With DFT-PBE, we obtain for the (111) δ-titanium(II) hydride surface [#225] (thickness t = 7.7 Å) a DOS within ~0.2 eV of E_F of 0.760 states/eV per atom. With DFT-PBEsol, we obtain for the (110) Nb₂Cr₂CN surface [#99] (thickness t = 4.3 Å) (remark: doubtful) a DOS within ~0.2 eV of E_F of 0.582 states/eV per atom. With revPBE, we obtain for the (001) Ni₂Cu₃ surface [#71] (thickness t = 12.4 Å) (remark: doubtful) a DOS within ~0.2 eV of E_F of 0.862 states/eV per atom. Calculations on orthorhombic palladium monosilicide with DFT-PBE yield a DOS within ~0.2 eV of E_F of 0.236 states/eV per atom. With DFT-PBE, we obtain for the (110) surface of MgSc2Al [Fm-3m] (4.9 Å film) a DOS within ~0.2 eV of E_F of 1.484 states/eV per atom. With DFT-PBE, we obtain for the (11-20) surface of TiAs [P63/mmc] (3.7 Å film) a DOS within ~0.2 eV of E_F of 0.691 states/eV per atom. With WC, we obtain for LaYC₂I₂ [#8] a DOS within ~0.2 eV of E_F of 0.282 states/eV per atom. Calculations on a (112̄0) surface slab of BaSn₅ (about 8 Å thick, with gold in place of the outermost tin) with DFT-PBEsol (remark: doubtful) yield a DOS within ~0.2 eV of E_F of 0.418 states/eV per atom.